Ti3TaNi2Al6 in P2/m / PBEsol / density of states N(E) averaged over approximately E_F ± 0.4 eV 0.597 states/eV per atom
γ-CuTi (101) surface, 8.3 Å slab / PBE / mean nearest-neighbour distance 2.576 Å / film thickness (nucleus to nucleus) 7.339 Å / shortest interatomic contact 2.488 Å
SnSi2Ge3 (11-20) surface in No. 156, 6.2-Å-thick slab passivated with hydrogen / LDA / EA 3.3 eV
TiHfSi2 (100) surface in No. 31, 5.5 Å slab / PBEsol / mean nearest-neighbour distance 2.476 Å / film thickness (nucleus to nucleus) 3.920 Å / shortest interatomic contact 2.382 Å
zinc-blende gallium phosphide / PBE+D3(BJ) / bulk modulus B_0 86 GPa [measured: bulk modulus = 90 GPa (zincblende, 300 K)]
4H-ZnS in P63mc, (11-20) surface, 7.7 Å film / PBE / EA 3.6 eV [measured: ZnS (phase not stated): electron affinity = 3.9 eV (300 K)]
Ni3Co3Fe2 in No. 69 / r2SCAN / density of states N(E) averaged over approximately E_F ± 0.4 eV 0.653 states/eV per atom / spin polarization near the Fermi level -63.09 % / largest local magnetic moment (spin contribution) 2.980 μ_B
Ga5P2As3 in No. 44 / LDA / hole effective mass (harmonic mean over directions) 0.110 m_0